Compound, Symmetry, Case, Functional, Result
LaScRhSi2, I-4m2, "(100) face, slab thickness = 8.3 Å", LDA, calculated band gap 0.00 eV
Ta3AlB8, P6/mmm, -, r²SCAN, lattice constant a 3.048 Å; lattice constant c 13.43 Å